First-principles data

DFT (PBEsol) gives AlIrRhTi in No. 99 a resistivity times mean free path, ρλ (in the basal plane) of 7.550 10⁻¹⁶ Ω m² and a resistivity times mean free path, ρλ (along c) of 36.12 10⁻¹⁶ Ω m².

r2SCAN meta-GGA predicts that 9R elemental lithium in No. 166 has a resistivity times mean free path, ρλ (in the basal plane) of 9.643 10⁻¹⁶ Ω m² and a resistivity times mean free path, ρλ (along c) of 9.906 10⁻¹⁶ Ω m².

DFT (PBEsol) gives hexagonal tungsten monocarbide in No. 187 (+2% biaxial strain in the (0001) plane) a resistivity times mean free path, ρλ (in the basal plane) of 20.70 10⁻¹⁶ Ω m², a resistivity times mean free path, ρλ (along c) of 32.11 10⁻¹⁶ Ω m², an energy relative to the unstrained cell of 22.58 meV/atom and a mean in-plane stress, positive in tension of 16.72 GPa.

DFT (PBEsol) predicts that ε-HfH2 in I4/mmm has a resistivity times mean free path, ρλ (in the basal plane) of 18.99 10⁻¹⁶ Ω m² and a resistivity times mean free path, ρλ (along c) of 18.06 10⁻¹⁶ Ω m².

DFT (PBEsol) gives NaCl-type tin monoarsenide (+2% uniaxial strain along [001], other dimensions held) a resistivity times mean free path, ρλ (in the basal plane) of 9.318 10⁻¹⁶ Ω m², a resistivity times mean free path, ρλ (along c) of 9.390 10⁻¹⁶ Ω m², an energy relative to the unstrained cell of 4.406 meV/atom and a uniaxial stress, positive in tension of 2.976 GPa.

DFT (PBEsol) predicts that NiCu3 in P-6m2 has a resistivity times mean free path, ρλ (in the basal plane) of 6.148 10⁻¹⁶ Ω m² and a resistivity times mean free path, ρλ (along c) of 11.23 10⁻¹⁶ Ω m².

PW91 gives hcp scandium a resistivity times mean free path, ρλ (in the basal plane) of 13.91 10⁻¹⁶ Ω m² and a resistivity times mean free path, ρλ (along c) of 5.147 10⁻¹⁶ Ω m².

DFT (PBEsol) gives B1 columbium carbide (+3% biaxial strain in the (001) plane, other dimensions held) a resistivity times mean free path, ρλ (in the basal plane) of 7.410 10⁻¹⁶ Ω m², a resistivity times mean free path, ρλ (along c) of 7.241 10⁻¹⁶ Ω m², an energy relative to the unstrained cell of 47.17 meV/atom and a mean in-plane stress, positive in tension of 20.95 GPa.

DFT (PBE) gives MoRu in No. 166 (on the lattice of RuNi) a resistivity times mean free path, ρλ (in the basal plane) of 3.297 10⁻¹⁶ Ω m² and a resistivity times mean free path, ρλ (along c) of 5.026 10⁻¹⁶ Ω m².

DFT (PBEsol) gives WC-type molybdenum monophosphide a resistivity times mean free path, ρλ (in the basal plane) of 12.43 10⁻¹⁶ Ω m² and a resistivity times mean free path, ρλ (along c) of 8.893 10⁻¹⁶ Ω m².

r2SCAN meta-GGA gives PdIn in No. 187 a resistivity times mean free path, ρλ (in the basal plane) of 9.673 10⁻¹⁶ Ω m² and a resistivity times mean free path, ρλ (along c) of 9.125 10⁻¹⁶ Ω m².

r2SCAN meta-GGA gives titanium monosulphide in No. 129 a resistivity times mean free path, ρλ (in the basal plane) of 6.012 10⁻¹⁶ Ω m² and a resistivity times mean free path, ρλ (along c) of 56.69 10⁻¹⁶ Ω m².

DFT (PBEsol) predicts that hexagonal close-packed osmium (+1.6% biaxial strain in the (0001) plane, other dimensions held) has a resistivity times mean free path, ρλ (in the basal plane) of 6.627 10⁻¹⁶ Ω m², a resistivity times mean free path, ρλ (along c) of 4.397 10⁻¹⁶ Ω m², an energy relative to the unstrained cell of 22.22 meV/atom and a mean in-plane stress, positive in tension of 14.98 GPa.

DFT (PBE) predicts that fluorite-type nickel disilicide (-1.5% uniaxial strain along [001]) has a resistivity times mean free path, ρλ (in the basal plane) of 12.30 10⁻¹⁶ Ω m², a resistivity times mean free path, ρλ (along c) of 12.96 10⁻¹⁶ Ω m², an energy relative to the unstrained cell of 0.455 meV/atom and a uniaxial stress, positive in tension of -0.786 GPa.

r2SCAN meta-GGA gives rock-salt hafnium(III) nitride in No. 225 (+3% uniaxial strain along [001], other dimensions held) a resistivity times mean free path, ρλ (in the basal plane) of 6.580 10⁻¹⁶ Ω m², a resistivity times mean free path, ρλ (along c) of 7.086 10⁻¹⁶ Ω m², an energy relative to the unstrained cell of 17.42 meV/atom and a uniaxial stress, positive in tension of 15.25 GPa.

r2SCAN meta-GGA predicts that α-titanium in No. 194 has a resistivity times mean free path, ρλ (in the basal plane) of 13.09 10⁻¹⁶ Ω m² and a resistivity times mean free path, ρλ (along c) of 10.48 10⁻¹⁶ Ω m².

PW91 predicts that TiTaSi in No. 156 has a resistivity times mean free path, ρλ (in the basal plane) of 9.690 10⁻¹⁶ Ω m² and a resistivity times mean free path, ρλ (along c) of 73.10 10⁻¹⁶ Ω m².

PW91 predicts that PtZn in No. 187 has a resistivity times mean free path, ρλ (in the basal plane) of 7.681 10⁻¹⁶ Ω m² and a resistivity times mean free path, ρλ (along c) of 7.214 10⁻¹⁶ Ω m².

PBE+D3(BJ) gives B2 AgMg in No. 221 (+4.5% biaxial strain in the (001) plane, other dimensions held) a resistivity times mean free path, ρλ (in the basal plane) of 9.430 10⁻¹⁶ Ω m², a resistivity times mean free path, ρλ (along c) of 9.428 10⁻¹⁶ Ω m², an energy relative to the unstrained cell of 31.12 meV/atom and a mean in-plane stress, positive in tension of 5.854 GPa.

DFT (PBEsol) predicts that NiAs-type SnPt in No. 194 has a resistivity times mean free path, ρλ (in the basal plane) of 8.476 10⁻¹⁶ Ω m² and a resistivity times mean free path, ρλ (along c) of 16.11 10⁻¹⁶ Ω m².

DFT (PBEsol) gives TiLiO₂ in No. 164 a resistivity times mean free path, ρλ (in the basal plane) of 7.650 10⁻¹⁶ Ω m² and a resistivity times mean free path, ρλ (along c) of 152.5 10⁻¹⁶ Ω m².

DFT (PBEsol) gives fluorite-type lanthanum dihydride (-1.5% biaxial strain in the (001) plane) a resistivity times mean free path, ρλ (in the basal plane) of 16.18 10⁻¹⁶ Ω m², a resistivity times mean free path, ρλ (along c) of 17.36 10⁻¹⁶ Ω m², an energy relative to the unstrained cell of 1.760 meV/atom and a mean in-plane stress, positive in tension of -1.263 GPa.

r2SCAN meta-GGA gives W₂TaMo in No. 99 (on the lattice of TiTaW2) a resistivity times mean free path, ρλ (in the basal plane) of 8.900 10⁻¹⁶ Ω m² and a resistivity times mean free path, ρλ (along c) of 9.140 10⁻¹⁶ Ω m².

AM05 gives body-centered tetragonal indium metal (+1.5% biaxial strain in the (001) plane) a resistivity times mean free path, ρλ (in the basal plane) of 6.910 10⁻¹⁶ Ω m², a resistivity times mean free path, ρλ (along c) of 7.456 10⁻¹⁶ Ω m², an energy relative to the unstrained cell of 1.512 meV/atom and a mean in-plane stress, positive in tension of 0.317 GPa.